When the second transition state in the aqueous oxidation of the Si-P bond of SiH2(OH)-PH2 (a cluster model of phosphorus-doped silicon) by H2SO5 (3 further explicit waters, etchant at 1 mol/L, its parts already together, multistep oxidation; at this point: 2 H transfers) is calculated with ωB97M-V/SMD//B3LYP-D4, the Si-P Wiberg bond order (bond to the leaving group) is 0.79, the intrinsic atomic orbital charge on the central Si is 1.02 e and the intrinsic atomic orbital charge on the leaving P is 0.96 e.

When the second transition state in the aqueous cleavage of the Si-P bond of Si(OH)3-PH2 (a cluster model of phosphorus-doped silicon) by HF2⁻ (3 further explicit waters, etchant at 1 mol/L, associative path; at this point: Si-P breaks) is calculated with ωB97M-V/SMD//B3LYP-D4, the Si-P Wiberg bond order (bond to the leaving group) is 0.31, the intrinsic atomic orbital charge on the central Si is 1.87 e and the intrinsic atomic orbital charge on the leaving P is -0.55 e.